DFT results

Crystal	Symmetry	Case	Method	Remark	Result
amorphous In-Ga-Zn oxide (In:Ga:Zn = 2:3:1)	-	O atom (neighbours Ga at 1.79 Å (which has 4 O), Zn at 1.91 Å (4 O), In at 2.16 Å (4 O); 3.14 Å from the defect) at an O vacancy holding one H (charge -1; as H on metal; the missing O was bonded to 1 In and 2 Ga; nearest metals Ga at 1.8 Å, Ga at 1.8 Å, In at 2.1 Å, Ga at 3.6 Å and Ga at 3.6 Å)	r2SCAN meta-GGA	not checked against measurements; a learned potential made the glass; it may ionize in a larger cell; metals trap two of the electrons, and in HSE06 such forms are almost never as stable as charge +1; without the cell's charged background, about 0.2 eV higher per unit of positive charge; with the core hole its sign may differ	initial-state O 1s binding-energy shift (relative to its element's mean in the defect-free film) -0.52 eV; initial-state O 1s binding-energy shift (relative to the same atom without the defect) -0.91 eV
Ga_BV_N centre in freestanding single-layer hexagonal BN	-	-	r²SCAN+rVV10	not checked against measurements	binding energy (positive if they attract) (between neutral defects) 3.86 eV
hydroxyl-terminated α-Al2O3(0001) at a bridging OH coverage of 15.3 nm⁻²	-	C atom (in a molecule with no bond to the surface; bonded to H and 2 C) of intact adsorbed acetylacetone (enol), 0.73 nm⁻² coverage	r²SCAN+rVV10	-	bond length C-H 1.08 Å; shortest bond length C-C 1.37 Å; longest bond length C-C 1.43 Å; height above the adsorbate-free surface's top heavy atom 3.1 Å
4H-SiC	P63mc	P migration by the interstitial mechanism, path: the lowest for long-range travel within one plane, charge -1	r2SCAN meta-GGA	a rival form or path lies close; not checked against measurements	migration barrier at a hydrostatic volume change of -1.5% 1.185 eV; migration barrier at a hydrostatic volume change of +1.5% 1.351 eV; migration barrier at -2% biaxial strain in the (001) plane 0.915 eV; migration barrier at +2% biaxial strain in the (001) plane 1.576 eV; migration barrier at -1% strain under uniaxial stress along [100] in the most favourable orientation 1.150 eV; migration barrier at +1% strain under uniaxial stress along [100] in the most favourable orientation 1.283 eV
reaction SiHI3* → SiHI2* + I* on Si-terminated ZrSi2(021) (axes c < a < b)	-	-	harmonic transition-state theory on r²SCAN+rVV10//rev-vdW-DF2	the same calculation in rev-vdW-DF2 missed its lab check on barriers; no saddle, as the path falls straight to the products	log10 of the forward rate constant in s⁻¹ (200 °C) 11.4; log10 of the forward rate constant in s⁻¹ (300 °C) 11.6; log10 of the forward rate constant in s⁻¹ (400 °C) 11.7; log10 of the backward rate constant in s⁻¹ (300 °C, per site at unit coverages) -5.9; log10 of the reaction probability per collision from the gas (300 °C) -0.2
anatase TiO2 with 1 Y for Ti and 1 Ta for Ti in 16 formula units	-	lowest arrangement found, stress-free, space group P1	DD-PBE0 on r²SCAN+rVV10 geometries	not checked against measurements	calculated band gap 3.61 eV
Σ77 (8-23)[11-2] symmetric tilt grain boundary in CsCl-type RuAl	-	-	RPBE	not checked against measurements	work of separation 3.18 J/m²
the reaction CH3N* → CH3* + N* on Ni(111)	-	-	RPBE//rev-vdW-DF2	not checked against measurements	reaction energy (each species adsorbed separately) 0.63 eV
gas-phase reaction SeMePh → SeMe + Ph	-	-	CCSD(T)//PBE0-D3(BJ)	not checked against measurements	bond dissociation enthalpy at 298 K 311.6 kJ/mol
[Zr(C6H6O7)(H2O)5]²⁺ complex in water	-	square antiprismatic, singlet, ligand bound by 1 alcohol O and 2 carboxyl O, protonated at carboxyl O ×2; ligand, in any protonation state: citrate	ωB97M-V/SMD//B3LYP-D4 with 12 explicit outer waters	-	total intrinsic atomic orbital charge on the outer waters 0.72 e
ordered Hf0.5Zr0.5O2	Pc	H–Al defect pair (H_i–Al_Hf), ordered phase of the alloy, minimum-energy defect configuration at each q	r2SCAN meta-GGA	not checked against measurements	lowest principal value of the elastic dipole (positive if it expands the crystal) (charge 0) -8.1 eV; middle principal value of the elastic dipole (positive if it expands the crystal) (charge 0) -3.2 eV; highest principal value of the elastic dipole (positive if it expands the crystal) (charge 0) 7.4 eV
low-cristobalite SiO2(101) (single-silanol coverage: 4.9 nm⁻²)	-	band of the O-H stretch of hydrogen-bonded OH bonded to Hf and Si (one mode per cell) at the reacting site before the step O-HfCl3* + H2S → O-HfCl2(SH)* + HCl (earlier: HfCl4 binds at O-H and loses Cl as HCl), simulation cell of 1.6 nm²	r²SCAN+rVV10	such values missed their lab check in r2SCAN+rVV10	harmonic wavenumber 3537 cm-1; harmonic wavenumber with D in place of H 2576 cm-1